DFT results

r2SCAN gives Cd3Mg2Te5 in R3m (ε_[0001] = +2%, uniaxial) a mean transverse strain of -0.552 %.
PBE predicts that Ni2Fe2Mn in I4mm (ε_[001] = +2%, uniaxial) has a mean transverse strain of -0.661 %.
PBEsol predicts that eskolaite (chromium(III) oxide) (ε_[11-20] = +0.75%, uniaxial) has a mean transverse strain of -0.236 %.
PBE gives HfZrO4 in P-4m2 (-0.8% uniaxial strain along [001]) a mean transverse strain of 0.079 %.
r2SCAN gives ScAlO3 in R3c (-1% uniaxial strain along [1-100]) a mean transverse strain of 0.313 %.
PBEsol predicts that tetragonal zirconium dioxide (ε_[110] = -2%, uniaxial) has a mean transverse strain of 0.460 %.
PBE predicts that SnSiGe2 in P3m1 (ε_[11-20] = -1.2%, uniaxial) has a mean transverse strain of 0.251 %.
PBE+D3(BJ) gives ReMoS3Se in P3m1 (ε_[1-100] = +1.5%, uniaxial) a mean transverse strain of -0.337 %.
PBEsol predicts that Be2HgCdS4 in P3m1 (ε_[0001] = +0.75%, uniaxial) has a mean transverse strain of -0.267 %.
PBE gives Co3Pd5Ni2 in P3m1 (-1.5% uniaxial strain along [11-20]) a mean transverse strain of 0.472 %.
PBEsol gives SnGe3 in P3m1 (ε_[0001] = +1.2%, uniaxial) a mean transverse strain of -0.195 %.
PBE gives ZnMgO2 in R3m (ε_[11-20] = -1.2%, uniaxial) a mean transverse strain of 0.395 %.
PBEsol gives AlGaInN3 in P3m1 (ε_[0001] = +1.2%, uniaxial) a mean transverse strain of -0.254 %.
PBEsol predicts that AgYTe2 in P-421m (ε_[110] = +1%, uniaxial) has a mean transverse strain of -0.269 %.
PBEsol gives ZrWTe8 in P422 (+2.4% uniaxial strain along [110]) a mean transverse strain of -0.470 %.
PBE predicts that SnGeO4 in I-4m2 (ε_[001] = +1.2%, uniaxial) has a mean transverse strain of -0.409 %.